| crystal | space group | theory | net spin moment [Bohr magnetons per atom] |
|---|---|---|---|
| tetragonal Eu2CdN2 | I4/mmm | DFT (r2SCAN) | 0.0 |